Calculated properties

## Hf3PdSb2Zr3 (P31m), neutral Hf_Zr center, 27 atoms per supercell, pure elements as reference
SCAN+rVV10 results
remark: doubtful: it includes the strain energy of another functional's geometry
defect formation energy: 0.4 eV

## In5Ir2, (001) thin film, about 11 Å thick, with gallium in place of the outermost indium
hybrid DFT (HSE06) results
work function: 4.2 eV

## Al3AuRh2Zr3 (P-62m), neutral v_Al center, 27 atoms per supercell, pure elements as reference
DFT (r2SCAN) results
defect formation energy: 2.2 eV

## Au2CoLa5(100) surface (Pbam), thickness t = 9.0 Å
DFT (PBEsol) results
work function: 2.7 eV

## Ag2Se8Sn3(110) surface (C2/m), thickness t = 13.0 Å
DFT-LDA results
theoretical band gap: 0.5 eV

## InPd4Y5(101) surface (P4/mmm), thickness t = 3.4 Å
DFT (PBEsol) results
mean distance to the nearest neighbour: 2.727 Å
distance between the film's outermost nuclei: 4.114 Å
shortest distance between two atoms: 2.624 Å

## Ni2PtZr2 (P4/mbm)
DFT-LDA results
density of states within about 0.4 eV of the Fermi level: 0.681 states/eV per atom

## CrH6K2Na(110) surface (Fm-3m), thickness t = 11.4 Å
AM05 results
remark: doubtful: it includes the strain energy of another functional's geometry
surface energy: 0.4 J/m2